formula, case, method, remark, shortest bond from adsorbate Cl to surface Ir [angstrom]
"Si2Cl6 on p(2×2)-O/Ir(111), 0.25 ML O in fcc hollows", "coverage 0.98 per nm², intact", rev-vdW-DF2, "at best metastable, as a reacted form is lower in r2SCAN+rVV10", 2.79